Computed values

Crystal, Space group, System, Method, Remark, Bader charge of the Cd atom in charge state +1 [e]
HfZrO₄, P1̄, "Cd substituting for Zr (Cd_Zr), chemically ordered alloy", DFT (r2SCAN), this charge state isn't settled, 1.38